With r2SCAN, we obtain for NbPt₁₂Zn₃ in P4/mmm an unsigned quadrupole coupling constant (QCC) of Nb of 0.687 MHz and a highest ν_NQR(Nb) of 0.114 MHz.
Calculations on Y2AuAl in P4/mmm with r2SCAN yield a principal component of the electric field gradient at the gold site of 5.13 ×10²¹ V/m², an Au quadrupolar asymmetry parameter ηQ of 0.00, an unsigned quadrupole coupling constant (QCC) of Au of 67.9 MHz and a highest ν_NQR(Au) of 34.0 MHz.